DFT results

Crystal & System & Theory & Remark & E$_{seg}$ relative to a substitutional site in bulk Mo (negative if bound) [eV] \\
\hline
S-doped Σ11 (113)[1$\bar{1}$0] symmetric tilt grain boundary in bcc Mo & replacing Mo at the most open boundary site, coverage of one solute atom per 0.99 nm² & DFT-r2SCAN & this method missed its lab check; the solute relaxes over 1 Å off that site & -1.30 \\